According to r2SCAN, polar orthorhombic (Pca21) Hf0.5Zr0.5O2 with Ce on 6.25% of the cation sites ((111) film at -1% biaxial strain, one quasi-random Hf15Zr15Ce2O64 cell) (remark: not checked against measurements) has a mean static dielectric constant at fixed strain of 24.2, an out-of-plane static relative permittivity of the film, strain-clamped of 25.1, an average ion-clamped dielectric constant ε∞ of 5.02, a static relative permittivity εr along the long axis a at constant strain of 21.0, a b-axis static k value at fixed strain of 26.0 and a static dielectric constant parallel to the polarization axis c at constant strain of 25.6. At the r2SCAN level, Ti-doped polar orthorhombic Hf0.5Zr0.5O2 (Pca2₁) with Ti on 6.25% of cation sites ((001)-oriented film at 0% biaxial strain, single Hf15Zr15Ti2O64 special quasirandom structure) (remark: not checked against measurements) shows a mean static dielectric constant at fixed strain of 26.3, an out-of-plane static relative permittivity of the film, strain-clamped of 28.2, an average ion-clamped dielectric constant ε∞ of 4.98, a static relative permittivity εr along the long axis a at constant strain of 22.2, a b-axis static k value at fixed strain of 28.6 and a static dielectric constant parallel to the polarization axis c at constant strain of 28.2.